Simulation summary

Ba2SrTi2O7 [I4/mmm, No. 139] by HSE06 -> electronic dielectric constant 4.60, refractive index (RI) 2.14, optical anisotropy Δn 0.025, optical reflectivity at photon energies below E_g 0.132, electronic polarizability 21.7 Å³ per formula unit
Na2Li3FeO4 [Pnnm, No. 58] by HSE06 -> electronic dielectric constant 2.94, refractive index (RI) 1.71, optical anisotropy Δn 0.022, optical reflectivity at photon energies below E_g 0.069, electronic polarizability 10.0 Å³ per formula unit
tetragonal CsAuCl3 perovskite [I4/mmm, No. 139] by HSE06 -> electronic dielectric constant 6.91, refractive index (RI) 2.63, optical anisotropy Δn 1.136, optical reflectivity at photon energies below E_g 0.201, electronic polarizability 23.0 Å³ per formula unit
PdPtS2 [Pmmm, No. 47] by HSE06 -> electronic dielectric constant 11.0, refractive index (RI) 3.32, optical anisotropy Δn 0.779, optical reflectivity at photon energies below E_g 0.288, electronic polarizability 13.8 Å³ per formula unit